MgZnO2 (Pmc21) with Sb on 3.12% of the Mg sites (6.6×10²⁰ cm⁻³) (ordered alloy, periodic array of neutral dopants, at the undoped r2SCAN lattice, no spin-orbit coupling) was studied in r²SCAN (remark: not checked against measurements), where its mean energy of the Sb p level in the conduction band above the valence band edge equals 4.14 eV, its bottom of the Sb p level in the conduction band (above the valence band edge) equals 3.85 eV, its upper edge of the Sb p states within the conduction band, referred to the VBM equals 4.73 eV, its percentage filling of the Sb-p level within the conduction band equals 0.0 % and its share on Sb of the Sb p level in the conduction band equals 33 %.